Computed values

transition-state theory on rev-vdW-DF2//r²SCAN+rVV10 run on alpha-cristobalite SiO2 (101) surface, single silanol coverage 4.9 /nm², reaction O-Hf(OMe)3* + H2S → O-Hf(OMe)2(SH)* + MeOH (co-reactant's ligand exchange; following O-H* + Hf(OMe)4 → O-Hf(OMe)3* + MeOH; the grafted Hf is bonded to one O and one OH of the surface), 1.63 nm² simulation cell (remark: r2SCAN+rVV10 missed its lab check on barriers; the products lie above the transition state) finished: lg(r/s⁻¹) per free surface site, gas → TS, 1 Torr, 100 °C = 4.3, lg(r/s⁻¹) per free surface site, gas → TS, 1 Torr, 200 °C = 3.7, lg(r/s⁻¹) per free surface site, gas → TS, 1 Torr, 300 °C = 3.4, lg(r/s⁻¹) per free surface site, gas → TS, 1 Torr, 400 °C = 3.2, log10 of the rate coefficient in s⁻¹ for crossing the barrier out of the adsorbed state at 100 °C = 9.7, log10 of the rate coefficient in s⁻¹ for crossing the barrier out of the adsorbed state at 200 °C = 10.1
transition-state theory on RPBE//r²SCAN+rVV10 run on Si(110) surface with its remaining dangling bonds terminated by H, reaction SiH3CH3(g) → SiH3* + CH3* (dissociative adsorption) at two bonded surface atoms (bare Si and bare Si), 1.25 nm² simulation cell (remark: r2SCAN+rVV10 missed its lab check on barriers) finished: lg(r/s⁻¹) per free surface site, gas → TS, 1 Torr, 400 °C = -10.1, lg(r/s⁻¹) per free surface site, gas → TS, 1 Torr, 600 °C = -7.4, lg(r/s⁻¹) per free surface site, gas → TS, 1 Torr, 800 °C = -5.7, lg(r/s⁻¹) per free surface site, gas → TS, 1 Torr, 1000 °C = -4.5
transition-state theory on HSE06-D3(BJ)//r²SCAN+rVV10 run on chlorine-terminated Si(001)-2×1 surface, reaction H2(g) + Cl* → H* + HCl(g) (exchange with a surface group; the two bonds swap partners) at a surface Ge atom next to Ge, 2.36 nm² simulation cell (remark: not checked against measurements) finished: lg(r/s⁻¹) per free surface site, gas → TS, 1 Torr, 400 °C = -9.3, lg(r/s⁻¹) per free surface site, gas → TS, 1 Torr, 600 °C = -6.2, lg(r/s⁻¹) per free surface site, gas → TS, 1 Torr, 800 °C = -4.2, lg(r/s⁻¹) per free surface site, gas → TS, 1 Torr, 1000 °C = -2.8
transition-state theory on r²SCAN+rVV10 run on germanium (100)-(2×1) surface passivated with one OH and one H per dimer, OH groups in a line on one side of the dimer row, reaction O-H* + MoO2Cl2 → O-MoO2Cl* + HCl (first ligand exchange), 1.28 nm² simulation cell (remark: this method missed its lab check on barriers) finished: lg(r/s⁻¹) per free surface site, gas → TS, 1 Torr, 400 °C = 4.1, log10 of the rate coefficient in s⁻¹ for crossing the barrier out of the adsorbed state at 100 °C = 5.4, log10 of the rate coefficient in s⁻¹ for crossing the barrier out of the adsorbed state at 200 °C = 7.0, log10 of the rate coefficient in s⁻¹ for crossing the barrier out of the adsorbed state at 300 °C = 8.0, log10 of the rate coefficient in s⁻¹ for crossing the barrier out of the adsorbed state at 400 °C = 8.7
transition-state theory on rev-vdW-DF2//r²SCAN+rVV10 run on fluorinated m-HfO2(-111), F areal density 18.3 × 10¹⁴ cm⁻², ligand transfer F* + SiCl4 → Cl* + SiFCl3, which hands Cl to a top Hf atom (originally bonded to 5 F and 3 O; already with 2 Cl in place of as many F; already 2.8 Å from its original site), in-plane supercell area: 1.31 nm2 (remark: r2SCAN+rVV10 missed its lab check on barriers; a higher saddle may lie on the way; the barrier may be largely the molecule's release from another site; the starting surface has a lower form; the surface is metastable, as it has a lower form) finished: log10 of the pseudo-first-order rate constant in s⁻¹ per free site, from the gas at 1 Torr and 150 °C = -7.8, log10 of the pseudo-first-order rate constant in s⁻¹ per free site, from the gas at 1 Torr and 250 °C = -6.2, log10 of the pseudo-first-order rate constant in s⁻¹ per free site, from the gas at 1 Torr and 350 °C = -5.1, log10 of the unimolecular rate constant in s⁻¹ at 150 °C, adsorbed state to transition state = -0.2, log10 of the unimolecular rate constant in s⁻¹ at 250 °C, adsorbed state to transition state = 2.0, log10 of the unimolecular rate constant in s⁻¹ at 350 °C, adsorbed state to transition state = 3.6
transition-state theory on ωB97M-V//r²SCAN+rVV10 with a CCSD(T) cluster correction run on 2×1-reconstructed Si(001), otherwise H-terminated, reaction SiH2Cl2(g) → SiH2Cl* + Cl* (dissociative adsorption; SiH2Cl goes to the C atom and Cl to the Si atom) at the two atoms of one dimer (bare Si and bare C), 2.36 nm² simulation cell (remark: r2SCAN+rVV10 missed its lab check on barriers) finished: lg(r/s⁻¹) per free surface site, gas → TS, 1 Torr, 400 °C = 2.9, lg(r/s⁻¹) per free surface site, gas → TS, 1 Torr, 600 °C = 2.7, lg(r/s⁻¹) per free surface site, gas → TS, 1 Torr, 800 °C = 2.5, lg(r/s⁻¹) per free surface site, gas → TS, 1 Torr, 1000 °C = 2.5, log10 of the rate coefficient in s⁻¹ for crossing the barrier out of the adsorbed state at 400 °C = 10.6, log10 of the rate coefficient in s⁻¹ for crossing the barrier out of the adsorbed state at 600 °C = 10.9